Simulation summary

1. Sc4ZrCu5 in P4/mmm: r²SCAN bulk modulus B 101 GPa
2. rhombohedral TlPrIn2I6 in R3: r2SCAN+rVV10 In 5p electron count per atom (filled states) 1.0, I 5p electron count per atom (filled states) 5.3, VBM-referenced center of mass of the occupied I 5p partial DOS -2.10 eV
3. orthorhombic LaEu2Rh in Cmcm: r²SCAN Eu NQCC (absolute value) 131 MHz, highest nuclear quadrupole resonance frequency of europium 38.9 MHz, principal EFG component Vzz at the Rh site -13.0 ×10²¹ V/m², EFG asymmetry (Rh) 0.37
4. monoclinic Li3UV2S6 in C2/m: r²SCAN hole effective mass along the b axis 2.3 m₀, effective mass of holes at 7° to the bc-plane normal 2.4 m₀, hole eff. mass (7° from c) 6.3 m₀